{"compound": "rhombohedral AlLaH6", "space_group": "R-3m", "system": "-0.5% (0001) biaxial strain", "method": "DFT-PBEsol", "lowest optical-branch frequency at the BZ center (negative for an imaginary mode) [cm⁻¹]": -254.0}
{"compound": "tetragonal Pd2BaSb2", "space_group": "P4/mmm", "system": "cell parameters taken from BaPd2As2", "method": "DFT-PBEsol", "lowest optical-branch frequency at the BZ center (negative for an imaginary mode) [cm⁻¹]": 66.02}